With DFT (r2SCAN), we obtain for the 11 non-hydroxyl O atoms (those within 4 Å of the defect) at interstitial H (charge -1; as a hydroxyl; nearest metals Ga at 2.3 Å, Ga at 2.4 Å, Ga at 3.0 Å, Ga at 3.0 Å and Ga at 3.1 Å) in low-density amorphous InGaZnO4 (5.53 g/cm³) (remark: not checked against measurements; a learned potential made the glass; metals trap two of the electrons, and in HSE06 such forms are almost never as stable as charge +1; includes a lasting rearrangement of the glass; without the cell's charged background, about 0.2 eV higher per unit of positive charge) an average initial-state O 1s core-level binding energy shift relative to the same atoms in the defect-free structure of 0.19 eV.